DFT results

rev-vdW-DF2 gives the elementary step CNH* → NH* + C* on Al3Ti(110) with Al termination (remark: not checked against measurements) a reaction energy at infinite separation of the adsorbed species of -0.89 eV.
optB88-vdW//rev-vdW-DF2 predicts that the reaction CH2CHC* → CHCHC* + H* on Si-terminated IrSi(011) (axes b < a < c) (remark: not checked against measurements) has a reaction energy at infinite separation of the adsorbed species of 0.28 eV.
PBE0-D3(BJ) on r²SCAN+rVV10 geometries predicts that the reaction Hf-O + H2O → Hf-OH + H-O of one molecule with one Hf-O bond in non-crystalline Hf2Si2O5N2 (lowest obtained in a survey of bonds of the same type) (remark: the same calculation in r2SCAN+rVV10 missed its lab check on reaction energies; a learned potential made the glass; the search is unsure in glasses with a metal; the attacked bond doesn't fully break) has an energy change on reaction, starting from the free gas and the gas-free glass (negative when favoured) of -2.24 eV.
r²SCAN+rVV10//rev-vdW-DF2 gives the surface reaction CH3C_ads → CH2C_ads + H_ads on single-crystal Mo(111) (remark: not checked against measurements) a reaction energy at infinite separation of the adsorbed species of -0.34 eV.